thermal atomic layer deposition of Mo<sub>3</sub>Si from MoF<sub>5</sub>, followed by SiCl<sub>4</sub> and then H<sub>2</sub>, on the Si-terminated Mo<sub>3</sub>Si(110) surface, doses: 10 Pa for 2 s then 100 Pa for 10 s then 100 Pa for 10 s, with 5 s purges | a mean-field microkinetic model on rev-vdW-DF2 (worse than guessing on published processes) (remark: this model missed its lab check; growth from the precursor alone may be false; saturation is unsure, as dense layers rebuild the surface; self-limited growth, off the film's composition) | net growth per cycle (GPC) of Mo at 400 °C 1.9 atoms/nm² | net growth per cycle (GPC) of Si at 400 °C 0.00 atoms/nm²
amorphous phase of Al<sub>2</sub>Lu, melt-quench model | r²SCAN on PBEsol geometries (remark: a learned potential made the glass) | DOS at the Fermi level 0.50 states/(eV atom) | energy above the Fd-3m crystal 0.252 eV/atom
third transition state in the aqueous cleavage of the Ge-H bond of Ge(SiH3)(OH)2-H (a cluster model of SiGe) by OH⁻, 3 further explicit waters, etchant at 1 mol/L, associative path; at this point: H transfer | ωB97M-V/SMD//B3LYP-D4 | q<sub>IAO</sub>(central Ge) 1.29 e | IAO atomic charge on the departing H atom -0.42 e
cyclo[CH2CH2CH2CHCH] adsorbed on Mo(111) | optB88-vdW//rev-vdW-DF2 (remark: the same calculation in rev-vdW-DF2 missed its lab check) | adsorbate binding energy (negative = attractive) -1.64 eV | formation energy ΔE<sub>f</sub> with respect to gaseous CH<sub>4</sub> and H<sub>2</sub> 3.16 eV
thermal ALD of ruthenium on Ru(0001) with Ru(CH<sub>2</sub>CHCHCH<sub>2</sub>)(CO)<sub>3</sub> as the precursor, followed by O<sub>3</sub> and then H<sub>2</sub>, doses: 10 Pa for 2 s then 100 Pa for 10 s then 100 Pa for 10 s, with 5 s purges | a mean-field microkinetic model on RPBE//rev-vdW-DF2 (worse than guessing on published processes) (remark: this model missed its lab check; the precursor already loosens a ligand as it lands; the model has no sink for the precursor's carbon, so any that stays limits growth; self-limited growth, with solid RuO2 favoured; not yet steady) | net growth per cycle (GPC) of Ru at 100 °C 0.30 atoms/nm²
the reaction Mo(N(CH3)2)3(NH3)* → Mo(N(CH3)2)2(NH3)* + N(CH3)2* on Mo/N-terminated β-Mo2N(001) | harmonic transition-state theory on RPBE//rev-vdW-DF2 | log10 of the forward rate coefficient in s⁻¹ at 200 °C 11.9 | log10 of the forward rate coefficient in s⁻¹ at 300 °C 12.1 | log10 of the forward rate coefficient in s⁻¹ at 400 °C 12.2 | log₁₀(k_−1/s⁻¹), reverse step, per site with θ = 1 for each reacting adsorbate, T = 300 °C 2.0
a free-standing (112) film of 8 cation layers cut from tetragonal (P42/nmc) Hf0.5Zr0.5O2, indexed on a 3.6 × 3.6 × 5.2 Å cell, Hf and Zr in alternate planes, with 3 × (O replaced by 2 F) on each face per 37 Å² cell | r²SCAN+rVV10 (remark: not checked against measurements; the film left that phase as it relaxed, and what it became depends on the search) | mean bond length of F bound to 3 cations (inside the film) 2.29 Å | mean Bader charge of F bound to 3 cations (inside the film) -0.81 e
AsF<sub>5</sub> in the solid state, 2 formula units per primitive cell of the P63/mmc molecular crystal | r²SCAN+rVV10//rev-vdW-DF2 (remark: the same calculation in rev-vdW-DF2 missed its lab check on differences between like compounds) | sublimation energy excluding zero-point and thermal contributions 45.7 kJ/mol | Δ<sub>sub</sub>H at 298 K 40.7 kJ/mol
a-InGaZnO (In:Ga:Zn = 1:3:6), O atom (bonded to 2 Ga and 1 Zn; 2.82 Å from the defect) at an O vacancy holding two H (charge 0; as two H on metals; the missing O was bonded to 1 In, 1 Ga and 1 Zn; nearest metals Ga at 2.2 Å, Zn at 2.2 Å, In at 2.3 Å, Zn at 3.3 Å and Zn at 3.5 Å) | DFT-r2SCAN (remark: not checked against measurements; a learned potential made the glass; with the core hole its sign may differ) | O 1s XPS binding energy shift (initial-state approximation) referenced to the mean of all O sites in the defect-free film -0.07 eV | initial-state oxygen 1s core-electron binding energy minus that of the same atom without the defect -0.14 eV
the gas-phase protolysis Mo(CH2CHCH2)Cp(CO)2 + HI → Mo(CH2CHCH2)I(CO)2 + CpH | ωB97M-V//ωB97X-D3(BJ) (remark: this method missed its lab check on transition metals' reaction enthalpies) | molar reaction enthalpy Δ<sub>r</sub>H at T = 298 K 109.5 kJ/mol | free enthalpy of reaction Δ<sub>r</sub>G at 100 °C and 1 bar 92.3 kJ/mol | free enthalpy of reaction Δ<sub>r</sub>G at 200 °C and 1 bar 88.0 kJ/mol | free enthalpy of reaction Δ<sub>r</sub>G at 300 °C and 1 bar 83.8 kJ/mol | free enthalpy of reaction Δ<sub>r</sub>G at 400 °C and 1 bar 79.8 kJ/mol
[SbF<sub>3</sub>(H<sub>2</sub>O)<sub>2</sub>]⁰(aq), roughly square pyramidal, singlet | B3LYP-D4/C-PCM with no outer waters | minimum Sb–F bond length 1.984 angstrom | longest bonded Sb–F distance 2.013 angstrom | shortest Sb–OH2 bond length 2.614 angstrom | longest Sb–O(aqua) distance 2.621 angstrom
gaseous GaHCl2, name: dichlorohydridogallium | B2GP-PLYP-D3(BJ)//ωB97X-D3(BJ) | vertical ionization potential 11.65 eV
gas-phase dissociative electron attachment e⁻ + SiCl(NHMe) → Si(NHMe)⁻ + Cl | ωB97M-V//ωB97X-D3(BJ) (remark: not checked against measurements; a ground state's spin is unsure) | reaction threshold energy from thermochemistry at 0 K 4.66 eV
a-InGaZnO (In:Ga:Zn = 5:1:6), Ga atom (neighbours O at 1.84, 1.88 and 1.89 Å; H at 1.64 Å; nearest metal Zn at 3.08 Å; 1.64 Å from the defect) at an O vacancy holding one H (charge +1; as H on metal; the missing O was bonded to 1 In, 1 Ga and 1 Zn; nearest metals Ga at 1.8 Å, Zn at 2.0 Å, In at 2.5 Å, Zn at 3.3 Å and In at 3.8 Å) | r²SCAN ΔSCF (remark: not checked against measurements; a learned potential made the glass; without the cell's charged background, about 0.2 eV higher per unit of positive charge) | Ga 2p core-level binding energy shift relative to the Ga average in the defect-free film 0.50 eV
interstitial Ti in amorphous Ta<sub>2</sub>N, initially placed in the largest voids and relaxed, averaged over sites | PBEsol on r²SCAN geometries (remark: the same calculation in r2SCAN missed its lab check; a learned potential made the glass; the glass settled further at some sites; single hops understate the barrier to diffusion) | activation energy of the lowest-barrier elementary jump 1.50 eV | saddle-point energy of the lowest-barrier hop relative to bulk Ti 0.47 eV
Al self-interstitial atom diffusing along the Σ5 (310) symmetric [001] tilt grain boundary in RuAl with the CsCl structure | DFT-r2SCAN (remark: not checked against measurements; may depend on the cell's width; the defect's lowest form includes an antisite, and might come apart; a path might leave an antisite behind) | lowest-direction migration energy relative to bulk 1.17 eV | migration barrier in the easiest direction minus the bulk's, plus the segregation energy -2.64 eV
elementary step CH<sub>2</sub>N* + * → CH<sub>2</sub>* + N* on NbSi<sub>2</sub>(10-12) with Si termination | optB88-vdW//rev-vdW-DF2 (remark: the same calculation in rev-vdW-DF2 missed its lab check; the surface itself rearranges) | activation energy (E<sub>a</sub>) relative to the adsorbed reactant state 0.89 eV
low-density amorphous InGaZnO<sub>4</sub> (5.24 g/cm³), H atom (of a hydroxyl; nearest O at 0.982 and 2.01 Å; its O has Ga at 1.86 Å (which has 4 O), Zn at 1.92 Å (4 O)) at interstitial H (charge +1; as a hydroxyl; nearest metals Ga at 2.4 Å, Zn at 2.4 Å, In at 3.1 Å, Ga at 3.3 Å and Ga at 3.3 Å) | DFT-r2SCAN (remark: such values missed their lab check, which had only other elements; a learned potential made the glass) | C_Q (e²qQ/h) of ²H 0.244 MHz | η (EFG) 0.10
additional F atom in a-Ti<sub>37</sub>Al<sub>27</sub>C<sub>36</sub>, in one cell, at the most stable site, with nearby atoms Al 1.82, Ti 2.12, Ti 2.16 Å away, without zero-point energy | PBEsol on rescaled r²SCAN geometries (remark: not checked against measurements; a cell of the glass isn't fully settled; a learned potential made the glass) | solution energy per atom at the most stable site relative to F<sub>2</sub> gas -3.96 eV
pair of neutral Ni and Re atoms in vacuum, lowest electronic state found, head-on collision, vs. center-of-mass energy | scalar-relativistic LDA (remark: not checked against measurements) | distance of closest approach at 300 eV 0.852 angstrom | distance of closest approach at 1000 eV 0.646 angstrom | distance of closest approach at 3000 eV 0.4728 angstrom
TiSi (space group Pnma), C trapped at a vacancy of Si, C next to 7 Ti and 2 Si | DFT-r2SCAN | lowest of the three local vibrational mode energies of C (host atoms fixed) 27 meV | intermediate ħω of the three localized C modes in a rigid host lattice 29 meV | highest of the three localised-mode energies of carbon (frozen host) 41 meV
otherwise H-terminated Si(001)-(2×1) with rebonded SB steps, reaction Sb(CH3)3(g) → Sb(CH3)2* + CH3* (dissociative adsorption) at two neighbouring rebonded atoms at a step's foot (bare Si and bare Si), 4.73 nm² supercell | HSE06-D3(BJ)//r²SCAN+rVV10 (remark: not checked against measurements) | adsorption energy before reaction (negative if bound) -1.78 eV | overall reaction energy, from the separated reactants to the product -3.34 eV
trigonal Nb<sub>2</sub>N (space group P-31m), V<sub>Nb</sub><sup>×</sup> | DFT-r2SCAN (remark: not checked against measurements) | formation energy referenced to bulk Nb 2.93 eV
5-atom W cluster on β-Si<sub>3</sub>N<sub>4</sub>(10-10) with 4.5 NH<sub>2</sub> and 4.5 NH per nm² | r²SCAN+rVV10 (remark: this method missed its lab check; reactions weren't searched for, so a lower one may exist) | relative energy of the surface-bond-cleaving geometry versus the lowest-lying intact geometry -1.60 eV